| compound | space group | case | functional | remark | isotropic ¹⁷⁷Hf hyperfine coupling a [MHz] | axial ¹⁷⁷Hf hyperfine coupling b (A∥ = a + 2b) [MHz] |
|---|---|---|---|---|---|---|
| m-hafnium oxide | - | substitutional Zr impurity at the Hf site next to a substitutional Y impurity at the Hf site, charge 0, spin 1/2, about C1 symmetry, nucleus: Hf with 7 O at 2.05 to 2.18 Å, 2.16 Å from the atom with the most spin | HSE06 hybrid DFT | the isotropic part lacks core polarization | -17.3 | -0.69 |
| HfZrO4 (HZO) | Pc | substitutional Ti impurity at the Hf site next to a substitutional C impurity at the O site, polar orthorhombic phase, Hf and Zr in alternate (001) planes, charge +1, spin 1/2, on the O site with 2 Hf and 1 Zr at a mean 2.11 Å, about C1 symmetry, nucleus: Hf with 6 O at 2.10 to 2.29 Å and 1 C at 2.29 Å, 2.29 Å from the atom with the most spin | DD-PBE0 on HSE06 geometries | hardly checked against measurements for such a metal; this charge is never the stable one; the isotropic part lacks core polarization | 57.8 | 8.36 |